Computed values

Cu2PdGe (I-4m2)
functional: r2SCAN
states at the Fermi level per eV per atom of its element (Cu 3d): 0.16
states at the Fermi level per eV per atom of its element (Pd 4d): 0.29
states at the Fermi level per eV per atom of its element (Ge 4s): 0.11
states at the Fermi level per eV per atom of its element (Ge 4p): 0.54

La3AgZn8 (R3m)
functional: r2SCAN
calculated band gap: 0.00 eV

BaSrSn2Se4 (#10)
functional: r²SCAN+rVV10
electron mass (along a): 0.21 m_e
electron mass (along b): 0.21 m_e
electron mass (normal to the ab plane): 0.75 m_e

PrNiSi2 (#63)
functional: r2SCAN
mean interband ε2 from 800 to 2500 nm: 19

Y4AuPTe2 (#10)
functional: r²SCAN+rVV10
wavelength (dip in reflectance): 620 nm
reflectance (dip in reflectance): 22 %

K3ReF8 (#186)
functional: r²SCAN shifted to the HSE06 gap
refractive index at long wavelengths: 1.52
electronic permittivity: 2.30
refractive index at 589 nm: 1.53
birefringence at long wavelengths: 0.001
birefringence at 589 nm: 0.000
Abbe number: 60

Mn2RhPd (#65)
functional: r2SCAN
states at the Fermi level per eV per atom of its element (Mn 3d): 0.29
states at the Fermi level per eV per atom of its element (Rh 4d): 0.90
states at the Fermi level per eV per atom of its element (Pd 4d): 0.26

TiPd2Al3 (#123)
functional: r2SCAN
formation energy: -0.75 eV/atom